- germanium (space group Fd-3m) substitutionally doped with phosphorus to 3.4×10²⁰ atoms/cm³ (0.781 atomic percent), neutral dopants arranged periodically, fixed undoped r2SCAN cell, without spin-orbit interaction, E_c evaluated at L: LAK on r2SCAN geometries (remark: not checked against measurements) dopant-induced shift of the lowest CBM sublevel -0.234 eV, unfolded spectral weight of the lowest component of the split conduction band minimum 14 %, shift of the second-lowest split CBM level upon doping -0.036 eV, spectral weight of the second-lowest CBM-derived level 73 %, dopant-induced energy shift of the third-lowest level arising from conduction-band-edge splitting 0.010 eV, spectral weight of the third-lowest level into which the conduction band edge splits 8 %